{"formula": "vapor-phase ligand metathesis of SiH2Br2 with AlH3 giving SiH3Br and AlH2Br", "xc": "ωB97X-D3(BJ)", "Si-Br distance (reacting bond in the first reactant) [Å]": 2.20, "Si-Br Mayer bond order (reacting bond in the first reactant)": 1.18, "Hirshfeld charge on the Si in the first reactant [e]": 0.30, "Al-H distance (reacting bond in the second reactant) [Å]": 1.59, "Al-H Mayer bond order (reacting bond in the second reactant)": 0.95, "Hirshfeld charge on the Al in the second reactant [e]": 0.49}